First-principles data

We ran r2SCAN on LaMgNi<sub>2</sub>Ga<sub>2</sub> [#164] (P = 3 GPa) and found that its unit cell dimension a is 4.163 Å, its c is 6.974 Å, its ρ is 6.665 g cm⁻³, its average nearest-neighbor distance ⟨d<sub>NN</sub>⟩ is 2.588 Å, its minimum first-shell distance around Ga is 2.444 Å and its d<sub>max</sub> from Ga to its first coordination shell is 2.445 Å.